DFT results

1. NbTaSiGe (space group Pmm2, orthorhombic): r2SCAN-L density of states within about 0.2 eV of the Fermi level 0.418 states/eV per atom, mean Fermi velocity 6.132 10⁵ m/s
2. CaYSe2 (space group R-3m): r²SCAN density of states within about 0.2 eV of the Fermi level 0.364 states/eV per atom, mean Fermi velocity 6.353 10⁵ m/s, Drude plasma energy (mean over directions) 4.416 eV, Drude plasma energy (in the basal plane) 4.768 eV, Drude plasma energy (along c) 3.609 eV, resistivity times mean free path, ρλ (mean over directions) 18.51 10⁻¹⁶ Ω m²